DFT results

| Crystal | Symmetry | System | Theory | Remark | Result |
|---|---|---|---|---|---|
| HfB2 | P6/mmm | dissolved Mo, rich limits set by the pure elements or spontaneous vacancies, ignoring other compounds | RPBE on r²SCAN geometries | the same calculation in r2SCAN missed its lab check; may not be converged with the cell's size; this route is in doubt | Hf-rich equilibrium activation enthalpy of diffusion via V_Hf, with its most stable site as the zero of energy 10.17 eV; Q (V_Hf mechanism, equilibrium, B-rich, from the most stable site) 7.23 eV |
| HfN | Fm-3m | dissolved In, rich limits set by the pure elements or spontaneous vacancies, ignoring other compounds | PBEsol on r²SCAN geometries | the same calculation in r2SCAN missed its lab check | Hf-rich equilibrium activation enthalpy of diffusion via V_Hf, with its most stable site as the zero of energy 6.45 eV; Q (V_N mechanism, equilibrium, Hf-rich, from the most stable site) 5.64 eV; Q (V_Hf mechanism, equilibrium, N-rich, from the most stable site) 4.55 eV; N-rich equilibrium activation enthalpy of diffusion via V_N, with its most stable site as the zero of energy 11.33 eV |
| HfC | Fm-3m | dissolved Si, rich limits set by the pure elements or spontaneous vacancies, ignoring other compounds | optB86b-vdW on r²SCAN geometries | the same calculation in r2SCAN missed its lab check; this route is in doubt | Hf-rich equilibrium activation enthalpy of diffusion via V_Hf, with its most stable site as the zero of energy 13.69 eV; Q (V_Hf mechanism, equilibrium, C-rich, from the most stable site) 9.44 eV |